a free-standing (001) film of 6 cation layers cut from β (C2/m) Ga2O3, indexed on a 12.2 × 3.0 × 5.8 Å cell, 2×1 cell, with 2 × (O replaced by NH) on each face per 37 Å² cell; r2SCAN+rVV10 (remark: not checked against measurements; sensitive to the arrangement of H; the k-mesh can miss a band edge); energy from the valence band maximum to the vacuum level (average of both surfaces) 6.73 eV; calculated electronic band gap (counting any surface states) 2.67 eV
free-standing Hf0.5Zr0.5O2 slab (parent phase: monoclinic P21/c, orientation: (110), cation layers: 8), Hf and Zr on alternating planes, each surface covered with 1 HF per 38 Å² cell; r2SCAN+rVV10 (remark: not checked against measurements; sensitive to the arrangement of H; the k-mesh can miss a band edge); IE (higher-E_vac face) 7.66 eV; ionisation energy on the lower-vacuum-level side 7.58 eV; χ (face with higher E_vac) 3.29 eV; electron affinity (EA) on the lower-vacuum-level side 3.21 eV; calculated electronic band gap (counting any surface states) 4.37 eV
isolated GeO2(001) slab of 8 cation planes built from the α-PbO2-like Pbcn phase, indexing cell: 4.3 × 5.3 × 4.8 Å, adsorbates: none; r2SCAN+rVV10 (remark: the same calculation in HSE06 missed its lab check; the k-mesh can miss a band edge); depth of the bulk valence band maximum below the average of the two surface vacuum levels 9.09 eV
substrate-free HfO2 film with a thickness of 6 cation layers, cut parallel to the (100) plane of the polar Pca21 crystal, polar axis c, 1×2 cell, bare, doped with 1 Al for Hf and 1 F for O per 51 Å² cell, dopants in the middle layers; r2SCAN+rVV10 (remark: not checked against measurements; the doped film is only metastable; the k-mesh can miss a band edge); IE (higher-E_vac face) 7.68 eV; ionisation energy on the lower-vacuum-level side 7.51 eV; χ (face with higher E_vac) 3.43 eV; electron affinity (EA) on the lower-vacuum-level side 3.27 eV; calculated electronic band gap (counting any surface states) 4.25 eV